According to DD-RSH-CAM, RhAsSe in P2_13 (at a pressure of 10 GPa) has a calculated band gap of 1.5 eV.
At the HSE06 level, FeCuSe2 in P-4m2 (remark: not the ground state) shows a calculated band gap of 0.0 eV.
At the HSE06 level, AgCdGaSe3 in Cm (on the lattice of AgCdInSe3) shows a calculated band gap of 0.7 eV.
According to DD-RSH-CAM, K2LuGaO4 in P2/m (on the lattice of K2LuInO4) has a calculated band gap of 5.3 eV.